Calculated properties

r²SCAN predicts that La2MgPd3Si4 (P-4m2, No. 115) has a quadrupole coupling size (Mg) of 3.18 MHz and a highest NQR line (Mg) of 0.953 MHz.

r²SCAN gives RbLiV2O6 (C2/c, No. 15) a quadrupole coupling size (Li) of 0.110 MHz, a highest NQR line (Li) of 0.061 MHz, a field gradient Vzz (V) of -3.70 ×10²¹ V/m², a field gradient's asymmetry (V) of 0.02, a quadrupole coupling size (V) of 4.65 MHz and a highest NQR line (V) of 0.996 MHz.

r²SCAN gives Sc3CoBi (P2_1/m, No. 11) a quadrupole coupling size (Bi) of 146 MHz and a highest NQR line (Bi) of 22.3 MHz.

r²SCAN+rVV10 gives RbNa2Te4 (C2/c, No. 15) a quadrupole coupling size (Na) of 1.36 MHz and a highest NQR line (Na) of 0.743 MHz.

r²SCAN+rVV10 predicts that GeVTe3 (P-1) has a quadrupole coupling size (V) of 5.81 MHz and a highest NQR line (V) of 1.15 MHz.

r²SCAN predicts that Ti2MoMn3 (P4/mmm, No. 123) has a quadrupole coupling size (Mo) of 0.284 MHz and a highest NQR line (Mo) of 0.085 MHz.

r²SCAN+rVV10 predicts that C6H8ClNO2 (P-1, No. 2) has a quadrupole coupling size (Cl) of 6.91 MHz and a highest NQR line (Cl) of 3.98 MHz.

r²SCAN+U gives SrCeScO4 (Cmc21) a quadrupole coupling size (Sc) of 19.5 MHz and a highest NQR line (Sc) of 4.04 MHz.